Calculations on Li2AgAsSe2S2 in Fmm2, #42 with r2SCAN meta-GGA yield a directionally averaged hole effective mass (harmonic mean) of 1.186 m_e, an arithmetic mean of the Voigt and Reuss shear moduli of 12.63 GPa, a Young's modulus (Voigt–Reuss–Hill average) of 33.93 GPa, a highest phonon frequency at q = 0 for the cell used in the calculation of 412.6 cm^-1, a ΔE_mix vs. I-42m Li2AgAsS4 and I-42m Li2AgAsSe4 of 3.939 meV atom⁻¹ and a polycrystalline Poisson's ratio ν (Hill average) of 0.343.

Calculations on the (10-10) face of Sc6MoAs2 in P-62m, #189 (slab thickness = 12.6 Å) with WC yield a DOS within ~0.2 eV of EF of 0.821 states/eV per atom.

Calculations on CuTi4InSe8 in I-4m2, #119 with DFT (PBEsol) yield a DOS within ~0.4 eV of EF of 0.600 states/eV per atom, a spin polarization near EF of 26.69 % and a maximum atom-resolved spin moment of 0.415 μ_B.

With DFT-LDA, we obtain for Be on a lattice site (Be_Si) in elemental silicon-III (1 out of 64) a theoretical E_gap (HOMO-LUMO) of 0.000 eV.